Computed values

a-InGaZnO4 at a low density of 5.53 g/cm³, O atom (bonded to 2 In, 1 Ga and 1 Zn; 3.39 Å from the defect) at an O vacancy holding one H (charge +1; as H on metal; the missing O was bonded to 2 In and 1 Ga; nearest metals In at 2.0 Å, In at 2.2 Å, Ga at 2.9 Å, Ga at 3.1 Å and Zn at 3.2 Å) / r2SCAN meta-GGA (remark: such values missed their lab check; a learned potential made the glass) / ¹⁷O QCC (C_Q) 3.00 MHz / quadrupolar asymmetry 0.57